DFT results

compound; symmetry; theory; remark; E_f [eV atom⁻¹]
monoclinic MnFe3PdNi; Pm; DFT (r2SCAN); doubtful: it includes the strain energy of another functional's geometry; 0.09